formula, symmetry, functional, result
chalcopyrite BeSiAs2, I-42d, r²SCAN, elastic constant (C11) 147 GPa; elastic constant (C12) 51.6 GPa; elastic constant (C13) 52.2 GPa; elastic constant (C33) 149 GPa; elastic constant (C44) 78.0 GPa; elastic constant (C66) 77.2 GPa
Sn6SiO8, F-43m, r²SCAN, elastic constant (C11) 61.6 GPa; elastic constant (C12) 32.8 GPa; elastic constant (C44) 28.9 GPa
Nb4Fe2N, #227, r²SCAN, elastic constant (C11) 367 GPa; elastic constant (C12) 133 GPa; elastic constant (C44) 105 GPa
Ca2IrPdSn4, #38, r²SCAN, elastic constant (C11) 100 GPa; elastic constant (C12) 81.9 GPa; elastic constant (C13) 40.1 GPa; elastic constant (C22) 141 GPa; elastic constant (C23) 42.2 GPa; elastic constant (C33) 102 GPa
AgMgRuF6, #163, r²SCAN, elastic constant (C11) 99.9 GPa; elastic constant (C12) 59.5 GPa; elastic constant (C13) 44.5 GPa; elastic constant (C33) 53.3 GPa; elastic constant (C44) 16.5 GPa; elastic constant (C15) 3.9 GPa
LaNi5Ge2, #71, r²SCAN, elastic constant (C11) 195 GPa; elastic constant (C12) 97.9 GPa; elastic constant (C13) 111 GPa; elastic constant (C22) 262 GPa; elastic constant (C23) 84.1 GPa; elastic constant (C33) 245 GPa
CaPd2Al4, #136, r²SCAN, elastic constant (C11) 115 GPa; elastic constant (C12) 89.5 GPa; elastic constant (C13) 83.4 GPa; elastic constant (C33) 175 GPa; elastic constant (C44) 39.9 GPa; elastic constant (C66) 14.3 GPa
Sc2Pd2Si3, #63, r²SCAN, elastic constant (C11) 207 GPa; elastic constant (C12) 82.8 GPa; elastic constant (C13) 87.5 GPa; elastic constant (C22) 258 GPa; elastic constant (C23) 93.5 GPa; elastic constant (C33) 260 GPa
Ba6RhPt, #148, r²SCAN, elastic constant (C11) 24.1 GPa; elastic constant (C12) 7.2 GPa; elastic constant (C13) 7.8 GPa; elastic constant (C33) 34.1 GPa; elastic constant (C44) 8.3 GPa; elastic constant (C14) -1.9 GPa
Ba2BiNbO6, #12, r²SCAN, elastic constant (C11) 221 GPa; elastic constant (C12) 75.2 GPa; elastic constant (C13) 100 GPa; elastic constant (C22) 212 GPa; elastic constant (C23) 107 GPa; elastic constant (C33) 212 GPa
Y3Zn4Al2, #12, r²SCAN, elastic constant (C44) 63.7 GPa; elastic constant (C55) 39.8 GPa; elastic constant (C66) 60.5 GPa; elastic constant (C15) -15.7 GPa; elastic constant (C25) 5.8 GPa; elastic constant (C35) -18.0 GPa
SrCuVO4(OH), #19, r²SCAN, elastic constant (C11) 175 GPa; elastic constant (C12) 63.5 GPa; elastic constant (C13) 45.5 GPa; elastic constant (C22) 141 GPa; elastic constant (C23) 38.8 GPa; elastic constant (C33) 92.7 GPa
Mg2SnVO6, #1, r2SCAN+U, elastic constant (C44) 99.2 GPa; elastic constant (C55) 90.9 GPa; elastic constant (C66) 98.5 GPa; elastic constant (C14) 3.7 GPa; elastic constant (C15) -12.8 GPa; elastic constant (C16) 10.1 GPa
Ca3LaAu2, #26, r²SCAN, elastic constant (C44) 13.3 GPa; elastic constant (C55) 19.7 GPa; elastic constant (C66) 21.1 GPa
Er6IrI10, #2, r2SCAN+rVV10, elastic constant (C24) -1.1 GPa; elastic constant (C25) -2.0 GPa; elastic constant (C26) -4.5 GPa; elastic constant (C34) -6.0 GPa; elastic constant (C35) -3.6 GPa; elastic constant (C36) -0.6 GPa
HfMoO4, #12, r2SCAN+U, elastic constant (C44) 102 GPa; elastic constant (C55) 99.9 GPa; elastic constant (C66) 38.4 GPa; elastic constant (C15) 9.9 GPa; elastic constant (C25) 0.0 GPa; elastic constant (C35) 0.4 GPa
P2H, #12, r2SCAN+rVV10, elastic constant (C11) 33.2 GPa; elastic constant (C12) 8.4 GPa; elastic constant (C13) 4.6 GPa; elastic constant (C22) 170 GPa; elastic constant (C23) 9.6 GPa; elastic constant (C33) 20.2 GPa
CaYAuTe3, P21/m, r2SCAN+rVV10, elastic constant (C44) 19.0 GPa; elastic constant (C55) 15.0 GPa; elastic constant (C66) 28.2 GPa; elastic constant (C15) -3.8 GPa; elastic constant (C25) 1.0 GPa; elastic constant (C35) 0.3 GPa
BaPd3Ag2, P6/mmm, r²SCAN, elastic constant (C11) 132 GPa; elastic constant (C12) 63.3 GPa; elastic constant (C13) 66.5 GPa; elastic constant (C33) 187 GPa; elastic constant (C44) 39.2 GPa
Zn3In2O6, #1, r²SCAN, elastic constant (C44) 46.4 GPa; elastic constant (C55) 44.9 GPa; elastic constant (C66) 45.1 GPa; elastic constant (C14) -0.1 GPa; elastic constant (C15) 5.4 GPa; elastic constant (C16) -0.1 GPa
magnesium metaphosphate (MgP2O6), #15, r²SCAN, elastic constant (C44) 58.6 GPa; elastic constant (C55) 54.1 GPa; elastic constant (C66) 59.2 GPa; elastic constant (C15) 7.4 GPa; elastic constant (C25) -7.3 GPa; elastic constant (C35) -28.5 GPa
AgAuF5, P-1, r²SCAN, elastic constant (C11) 163 GPa; elastic constant (C12) 9.3 GPa; elastic constant (C13) 16.6 GPa; elastic constant (C22) 28.3 GPa; elastic constant (C23) 26.7 GPa; elastic constant (C33) 66.3 GPa
sodium hydrogen sulfide (NaSH), #11, r²SCAN, elastic constant (C44) 9.7 GPa; elastic constant (C55) 12.8 GPa; elastic constant (C66) 14.2 GPa; elastic constant (C15) 2.5 GPa; elastic constant (C25) -6.2 GPa; elastic constant (C35) 1.1 GPa
TbMoO4Cl, #12, r²SCAN, elastic constant (C46) 3.6 GPa